Calculated properties

Crystal, System, Functional, Remark, Core-level Si 2p3/2 binding-energy shift (relative to Si bonded to 2 Cl in gaseous SiCl2) [eV]
hydroxylated m-HfO2(-111) with terminal and bridging OH coverages of 2.3 and 2.3 nm⁻², "Si atom (bonded to 2 Cl, and to O of the surface) of intact adsorbed SiCl2, adsorbate coverage of 0.76 per nm²", HSE06 ΔSCF on r²SCAN+rVV10 geometries, "not checked against measurements; at best metastable, as a reacted form is lower", -2.58